1. Mg5Rh6Si (Cmmm), (0 1 0)-oriented surface, 6.4 Å film: r²SCAN mean NN distance 2.529 Å, film thickness (nucleus to nucleus) 4.812 Å, minimum nearest-neighbour distance 2.399 Å
2. CrIr2Pd (R-3m), (11-20)-oriented surface, 8.0 Å film: r²SCAN mean NN distance 2.478 Å, film thickness (nucleus to nucleus) 6.933 Å, minimum nearest-neighbour distance 2.217 Å
3. LiAlO2 (I41/amd), (110) surface, 6.9 Å film: HSE mean NN distance 1.841 Å, film thickness (nucleus to nucleus) 5.613 Å, minimum nearest-neighbour distance 1.740 Å
4. YCuP (P-6m2), (11-20) surface, 9.7 Å film: r²SCAN mean NN distance 2.468 Å, film thickness (nucleus to nucleus) 7.813 Å, minimum nearest-neighbour distance 2.233 Å
5. NpAs2 (P4/nmm), (100) surface, 9.8 Å film: GGA-PBEsol mean NN distance 2.741 Å, film thickness (nucleus to nucleus) 7.788 Å, minimum nearest-neighbour distance 2.683 Å
6. Zr4FeAg (P4/mcc), (1 1 0)-oriented surface, 9.2 Å film: r²SCAN mean NN distance 2.662 Å, film thickness (nucleus to nucleus) 8.405 Å, minimum nearest-neighbour distance 2.410 Å
7. alpha-Sr2VO4 (I4/mmm), (1 0 0)-oriented surface, 3.8 Å film: r²SCAN mean NN distance 2.034 Å, film thickness (nucleus to nucleus) 2.884 Å, minimum nearest-neighbour distance 1.808 Å
8. scheelite-type sodium rhenate(VII), (0 0 1)-oriented surface, 8.7 Å film: r²SCAN mean NN distance 1.863 Å, film thickness (nucleus to nucleus) 7.834 Å, minimum nearest-neighbour distance 1.731 Å
9. Hf2NbVN4 (Cm), (0 1 0)-oriented surface, 6.2 Å film: r²SCAN mean NN distance 2.024 Å, film thickness (nucleus to nucleus) 4.835 Å, minimum nearest-neighbour distance 1.851 Å
10. Co2AuCuSn4 (P-3m1), (11-20) surface, 10.1 Å film: r²SCAN mean NN distance 2.551 Å, film thickness (nucleus to nucleus) 8.165 Å, minimum nearest-neighbour distance 2.489 Å
11. δ-Pd2Al3, (11-20)-oriented surface, 4.2 Å film: r²SCAN mean NN distance 2.542 Å, film thickness (nucleus to nucleus) 2.120 Å, minimum nearest-neighbour distance 2.540 Å
12. Mg2Cd2HgTe5 (Imm2), (1 0 0)-oriented surface, 4.6 Å film: HSE mean NN distance 2.742 Å, film thickness (nucleus to nucleus) 2.828 Å, minimum nearest-neighbour distance 2.727 Å
13. MgZr2Au3, (101) film, about 12 Å thick ({301} on the underlying tetragonal axes), with Hg for the outermost Au: GGA-PBEsol mean NN distance 2.843 Å, thickness between the outermost atoms 11.35 Å, first-neighbor distance from a substitutional site to the film's host atoms 2.958 Å
14. Hf2Se3 (C2/c), (0 1 0)-oriented surface, 5.6 Å film: r²SCAN mean NN distance 2.561 Å, film thickness (nucleus to nucleus) 3.998 Å, minimum nearest-neighbour distance 2.431 Å
15. Mg3Hf3Zr (P63/m), (0001)-oriented surface, 4.9 Å film: r²SCAN mean NN distance 2.942 Å, film thickness (nucleus to nucleus) 2.709 Å, minimum nearest-neighbour distance 2.818 Å
16. CdZnGe2O6 (C2/c), (001) surface, 10.6 Å film: r²SCAN mean NN distance 1.817 Å, film thickness (nucleus to nucleus) 9.146 Å, minimum nearest-neighbour distance 1.705 Å